First-principles data

When Ge₃As₄ (I-43d, #220) (keeping the Zr₃As₄ lattice) is calculated with DFT (r2SCAN), the average distance from the Ge site to its 8 nearest neighbors is 2.896 Å.